DFT results

* HfTiNbGa in P4mm: MACE-MPA-0 (machine-learned potential) V/N 18 Å3/atom